First-principles data

Calculations on electrons in Al2Te5 [I4/m] with HSE06 + SOC yield a Seebeck coefficient at 600 K and a carrier concentration of 1e+18 cm⁻³ of -577 μV K⁻¹, a Seebeck coefficient at 600 K and a carrier concentration of 1e+19 cm⁻³ of -384 μV K⁻¹, a Seebeck coefficient at 600 K and a carrier concentration of 1e+20 cm⁻³ of -219 μV K⁻¹ and a Seebeck coefficient at 600 K and a carrier concentration of 1e+21 cm⁻³ of -106 μV K⁻¹. With r2SCAN + SOC, we obtain for electrons in α-SrCN2 [Pnma] a Seebeck coefficient at 600 K and a carrier concentration of 1e+18 cm⁻³ of -533 μV K⁻¹, a Seebeck coefficient at 600 K and a carrier concentration of 1e+19 cm⁻³ of -336 μV K⁻¹, a Seebeck coefficient at 600 K and a carrier concentration of 1e+20 cm⁻³ of -153 μV K⁻¹ and a Seebeck coefficient at 600 K and a carrier concentration of 1e+21 cm⁻³ of -40 μV K⁻¹.